Calculated properties

TiAg2Al, thin (110)-oriented layer, ca. 8 Å thick by WC (remark: doubtful) => near-Fermi-level density of states (DOS, window half-width ≈ 0.2 eV) 0.740 states/eV per atom, spin polarisation of the electronic states near the Fermi level 21.65 %
MnBSi (P21/m) by DFT (LDA) => near-Fermi-level density of states (DOS, window half-width ≈ 0.2 eV) 0.174 states/eV per atom
ZrOsAs (10-10) surface (P-62m, No. 189), 5.7-Å-thick slab by DFT-r2SCAN => near-Fermi-level density of states (DOS, window half-width ≈ 0.2 eV) 0.633 states/eV per atom
Y2Pt2In3 (C2/m), (001) surface, 13.6 Å film by HISS => near-Fermi-level density of states (DOS, window half-width ≈ 0.2 eV) 0.438 states/eV per atom
Sc3Cu3SiGe2 (P-62m) by DFT-PBEsol => near-Fermi-level density of states (DOS, window half-width ≈ 0.2 eV) 0.187 states/eV per atom, GH 80.67 GPa, Young's modulus (Voigt–Reuss–Hill average) 197.8 GPa, C11 210.3 GPa, C12 64.50 GPa, C13 79.28 GPa
MgV2Se4 (C2/m), (010) surface, 5.1 Å film by DFT-r2SCAN => near-Fermi-level density of states (DOS, window half-width ≈ 0.2 eV) 0.108 states/eV per atom, spin polarisation of the electronic states near the Fermi level -58.77 %, highest spin magnetic moment among all atomic sites 2.102 Bohr magnetons
WRhNi6 (I4/mmm, No. 139) by HISS => near-Fermi-level density of states (DOS, window half-width ≈ 0.2 eV) 0.337 states/eV per atom, spin polarisation of the electronic states near the Fermi level -3.86 %, highest spin magnetic moment among all atomic sites 1.002 Bohr magnetons
TiTaW (P3m1), (11-20) surface, 11.3 Å film by vdW-DF => near-Fermi-level density of states (DOS, window half-width ≈ 0.2 eV) 1.179 states/eV per atom
ZrMo2SiC4 (11-20) surface (P3m1, No. 156), 8.5-Å-thick slab by AM05 => near-Fermi-level density of states (DOS, window half-width ≈ 0.2 eV) 0.484 states/eV per atom
Zr6SiSb2 (P-62m, No. 189) by DFT-PBEsol => near-Fermi-level density of states (DOS, window half-width ≈ 0.2 eV) 0.442 states/eV per atom, GH 65.21 GPa, Young's modulus (Voigt–Reuss–Hill average) 166.9 GPa, C11 215.5 GPa, C12 97.40 GPa, C13 80.56 GPa
Pt5Ni7 (C2/m), (001) surface, 16.4 Å film by DFT-HSE06 (remark: doubtful: the cells may be in different spin or electronic states, so their differences needn't come from the stated change) => near-Fermi-level density of states (DOS, window half-width ≈ 0.2 eV) 0.261 states/eV per atom, spin polarisation of the electronic states near the Fermi level -22.05 %, highest spin magnetic moment among all atomic sites 1.421 Bohr magnetons
hafnium digermanide (0001) surface (P6_222, No. 180), 21.0-Å-thick slab by HSEsol => near-Fermi-level density of states (DOS, window half-width ≈ 0.2 eV) 0.368 states/eV per atom
FeIr2Pd (R-3m), (11-20) surface, 5.4 Å film by DFT-PBEsol => near-Fermi-level density of states (DOS, window half-width ≈ 0.2 eV) 1.287 states/eV per atom, spin polarisation of the electronic states near the Fermi level -2.70 %, highest spin magnetic moment among all atomic sites 2.772 Bohr magnetons
NbFe4Pt5 (110) surface (P4/mmm, No. 123), 7.7-Å-thick slab by DFT-HSE06 => near-Fermi-level density of states (DOS, window half-width ≈ 0.2 eV) 0.324 states/eV per atom, spin polarisation of the electronic states near the Fermi level -22.93 %, highest spin magnetic moment among all atomic sites 3.575 Bohr magnetons
V2Ir3Al (110) surface (P4/mmm, No. 123), 3.9-Å-thick slab by rMS-RPBEl => near-Fermi-level density of states (DOS, window half-width ≈ 0.2 eV) 1.119 states/eV per atom
Pt2In3 (10-10) surface (P-3m1, No. 164), 11.8-Å-thick slab by MS0 => near-Fermi-level density of states (DOS, window half-width ≈ 0.2 eV) 0.356 states/eV per atom